Computed values

Compound & Symmetry & Case & Functional & Remark & Result \\
\hline
Ni4Cu2Ag2InSn3 & Imm2 & - & SG4 & doubtful: it includes the strain energy of another functional's geometry & alloy formation enthalpy from the Amm2 parent compounds Ni2CuAgIn2 and Ni2CuAgSn2 -10.88 meV/atom \\
SnAlMn4C2 & P-6m2, No. 187 & point defect V_C^{0}, 32-atom cell, from the pure elements & HSE06 hybrid DFT & not the ground state; doubtful: it includes the strain energy of another functional's geometry & defect formation energy -0.6 eV \\
AuMg7 & Fm-3m, No. 225 & - & rMS-RPBEl & doubtful & D(E) averaged from about 0.4 eV below to about 0.4 eV above E_F 0.483 states/eV per atom \\
MAX-phase InZr2N & - & point defect Bi_In, 1 in 8 & DFT-LDA & doubtful: it includes the strain energy of another functional's geometry & ΔE_sub 0.4 eV \\